DFT results

tetragonal Ta2Si (ditantalum silicide) (space group I4/mcm, #140) by phonons alone in PBEsol, at 300 K, with spin-orbit coupling → ρ_ph(300 K) with SOC 39.76 μΩ-cm, electron MFP at room temperature, SOC included 6.8 nm
monoclinic intermetallic Ta4Mo3 (space group C2/m, #12) by phonons alone in PBEsol, at 300 K, with spin-orbit coupling → ρ_ph(300 K) with SOC 8.58 μΩ-cm, electron MFP at room temperature, SOC included 10.6 nm